Simulation summary

[DFT (r2SCAN)] LaMn₃AlN₄ in C2/m: largest atomic moment = 3.44 μB, magnetisation = 0.00 T, size of the spin polarisation at Fermi level = 0.00 %, lead of parallel spins over the best other order = -343 meV per magnetic atom
[r2SCAN+U] TiNb₂O₄ in P1: largest atomic moment = 0.62 μB, size of the spin polarisation at Fermi level = 1 %, lead of parallel spins over the best other order = -41 meV per magnetic atom
[r2SCAN+U] Ni₂O(PO₄) in I4₁/amd: largest atomic moment = 1.47 μB, magnetisation = 0.42 T, size of the spin polarisation at Fermi level = 100 %, lead of parallel spins over the best other order = 6 meV per magnetic atom
[DFT (r2SCAN)] FeSn₄ in P4/mmm: largest atomic moment = 2.73 μB, magnetisation = 0.00 T, size of the spin polarisation at Fermi level = 0.00 %, lead of parallel spins over the best other order = -121 meV per magnetic atom
[r2SCAN+rVV10] Mn3Te2Cl4 in P21/c: largest atomic moment = 4.33 μB, magnetisation = 0.00 T, lead of parallel spins over the best other order = -66 meV per magnetic atom
[r2SCAN+rVV10] Ba2Mn2Zn2As2Te3 in I-4m2: largest atomic moment = 3.96 μB, magnetisation = 0.00 T, lead of parallel spins over the best other order = -432 meV per magnetic atom
[DFT (r2SCAN)] Sr₂NdOsO₆ in C2/m (remark: 4f moments left out): largest atomic moment = 1.39 μB, magnetisation = 0.00 T, lead of parallel spins over the best other order = -42 meV per magnetic atom
[DFT (r2SCAN)] VWCu₂ in P3̄ (remark: the magnetic order is undecided): largest atomic moment = 1.60 μB, magnetisation = 0.02 T, size of the spin polarisation at Fermi level = 3 %
[DFT (r2SCAN)] FePdAs in P2₁/m: largest atomic moment = 2.63 μB, magnetisation = 0.00 T, size of the spin polarisation at Fermi level = 0.00 %, lead of parallel spins over the best other order = -57 meV per magnetic atom
[r2SCAN+rVV10] Mn₂VS₃ in Pmmn: largest atomic moment = 4.21 μB, magnetisation = 0.00 T
[DFT (r2SCAN)] Fe₈NiPt₇ in P4/mmm: largest atomic moment = 3.28 μB, magnetisation = 1.53 T, size of the spin polarisation at Fermi level = 55 %, lead of parallel spins over the best other order = 50 meV per magnetic atom
[r2SCAN+U+rVV10] Cu3FeRh4O9 in P-6m2 (remark: the magnetic order is undecided): largest atomic moment = 3.62 μB, magnetisation = 0.00 T
[r2SCAN+U] MgFe₃O₄ in Pmn2₁: largest atomic moment = 3.30 μB, magnetisation = 0.00 T, lead of parallel spins over the best other order = -57 meV per magnetic atom
[r2SCAN+rVV10] CuCF6 in I4/mcm: largest atomic moment = 0.70 μB, magnetisation = 0.00 T, lead of parallel spins over the best other order = -148 meV per magnetic atom
[DFT-PBEsol] Co₂Be in I4/mcm: largest atomic moment = 1.31 μB, magnetisation = 1.05 T, size of the spin polarisation at Fermi level = 58 %, lead of parallel spins over the best other order = 55 meV per magnetic atom
[DFT (r2SCAN)] Ba2MoTcO6 in Fm-3m: largest atomic moment = 1.35 μB, magnetisation = 0.09 T, size of the spin polarisation at Fermi level = 100 %
[DFT (r2SCAN)] Be₇Ni₈Cr₁₄Sn₂O₄₀ in Pm: largest atomic moment = 2.46 μB, magnetisation = 0.24 T, lead of parallel spins over the best other order = -47 meV per magnetic atom
[r2SCAN+rVV10] Nb₄VSe₈ in P6₃/mmc (remark: the magnetic order is undecided): largest atomic moment = 1.87 μB, magnetisation = 0.00 T, size of the spin polarisation at Fermi level = 0.00 %, lead of parallel spins over the best other order = -0.9 meV per magnetic atom
[DFT (r2SCAN)] Co₃RhBi₄ in P3̄m1: largest atomic moment = 1.68 μB, magnetisation = 0.34 T, size of the spin polarisation at Fermi level = 11 %, lead of parallel spins over the best other order = 18 meV per magnetic atom
[DFT (r2SCAN)] UCo₂B in Cmcm: largest atomic moment = 1.12 μB, magnetisation = 0.19 T, size of the spin polarisation at Fermi level = 35 %, lead of parallel spins over the best other order = 9 meV per magnetic atom
[DFT (r2SCAN)] WFe in Pm3̄m: largest atomic moment = 2.26 μB, magnetisation = 0.83 T, size of the spin polarisation at Fermi level = 35 %, lead of parallel spins over the best other order = 13 meV per magnetic atom
[DFT (r2SCAN)] Ba2NiAlN3 in P-1: largest atomic moment = 0.73 μB, magnetisation = 0.00 T, lead of parallel spins over the best other order = -55 meV per magnetic atom
[DFT (r2SCAN)] MnZrGeN3 in P-1: largest atomic moment = 3.65 μB, magnetisation = 0.00 T, lead of parallel spins over the best other order = -281 meV per magnetic atom
[DFT (r2SCAN)] Ba₂CaMnSe₄ in P2₁/m: largest atomic moment = 4.17 μB, magnetisation = 0.00 T, lead of parallel spins over the best other order = -42 meV per magnetic atom
[DFT (r2SCAN)] Zr₂Cr₃Si₅ in P4/mnc: largest atomic moment = 1.56 μB, magnetisation = 0.00 T, size of the spin polarisation at Fermi level = 0.00 %, lead of parallel spins over the best other order = -23 meV per magnetic atom
[r2SCAN+U] Sr₃Ni₂O₆ in R3̄c (remark: the magnetic order is undecided): largest atomic moment = 1.69 μB, magnetisation = 0.17 T, lead of parallel spins over the best other order = 0.0 meV per magnetic atom
[DFT (r2SCAN)] MgCo₃Zn₂ in R3m: largest atomic moment = 1.66 μB, magnetisation = 0.63 T, size of the spin polarisation at Fermi level = 43 %, lead of parallel spins over the best other order = 6 meV per magnetic atom
[r2SCAN+U] manganese(II) metasilicate in C2/c: largest atomic moment = 4.24 μB, magnetisation = 0.00 T, lead of parallel spins over the best other order = -13 meV per magnetic atom
[r2SCAN+rVV10] MoMn₂As₂ in C2/m (remark: the magnetic order is undecided): largest atomic moment = 3.66 μB, magnetisation = 0.00 T, size of the spin polarisation at Fermi level = 0.00 %, lead of parallel spins over the best other order = -63.4 meV per magnetic atom
[DFT (r2SCAN)] YIn2N3 in P63mc (remark: the magnetic order is undecided): largest atomic moment = 0.07 μB, magnetisation = 0.00 T, size of the spin polarisation at Fermi level = 72 %
[r2SCAN+rVV10] SnIr2O6 in Pmn21 (remark: the magnetic order is undecided): largest atomic moment = 0.22 μB, magnetisation = 0.01 T, size of the spin polarisation at Fermi level = 1 %, lead of parallel spins over the best other order = 0.0 meV per magnetic atom
[DFT (r2SCAN)] YFe₂B₂ in I4/mmm (remark: the magnetic order is undecided): largest atomic moment = 1.69 μB, magnetisation = 0.57 T, size of the spin polarisation at Fermi level = 8 %, lead of parallel spins over the best other order = 0.0 meV per magnetic atom